Computed values

When the reaction Hf(CpH)Cl* → HfCl* + CpH* on Hf/N-terminated HfN(100) is calculated with harmonic transition-state theory on rev-vdW-DF2 (remark: this method missed its lab check on barriers; DFT didn't follow the whole path), the log10 k_fwd (s⁻¹) at 200 °C is -2.6, the log10 k_fwd (s⁻¹) at 300 °C is 0.1, the log10 k_fwd (s⁻¹) at 400 °C is 2.0 and the base-10 logarithm of the per-site reverse rate constant in s⁻¹ at 300 °C and unit coverages is 9.7.
We ran r2SCAN on K(Nb) in trigonal lithium metaniobate and found that its K–O nearest-neighbour bond length for charge +4 is 2.54 Å, its K off-site displacement, q = +4 is 0.55 Å, its K–O nearest-neighbour bond length for charge +2 is 2.58 Å, its K off-site displacement, q = +2 is 0.48 Å, its K–O nearest-neighbour bond length for charge 0 is 2.39 Å and its K off-site displacement, q = 0 is 0.48 Å.